First-principles data

1. Cs2LiVCl6 in P-3m1: r2SCAN+U+rVV10 bandgap pressure coefficient α_P -25.8 meV/GPa, calculated band gap volume deformation potential 0.51 eV, calculated direct-gap volume deformation potential a_V 0.48 eV, logarithmic derivative of the magnetic moment with respect to volume 0.03, bulk modulus of elasticity 19.7 GPa
2. Ce(IO3)3 in P2_1/c: r2SCAN meta-GGA bandgap pressure coefficient α_P -70.2 meV/GPa, calculated band gap volume deformation potential 2.40 eV, calculated direct-gap volume deformation potential a_V 2.39 eV, logarithmic derivative of the magnetic moment with respect to volume 0.03, bulk modulus of elasticity 34.2 GPa